Computed values

r2SCAN run on Zn at a Σ = 13 (314̄0)[0001] symmetric tilt GB in hexagonal close-packed Ru, one solute atom per 0.83 nm² (remark: this method missed its lab check) finished: segregation energy from a substitutional site in bulk Ru (negative if bound) (most stable site) = -0.76 eV